First-principles data

We ran PBEsol on ordered Ge<sub>0.25</sub>Si<sub>0.75</sub>O<sub>2</sub> in C2, no. 5 and found that its volume is 14.8 Å³ per atom.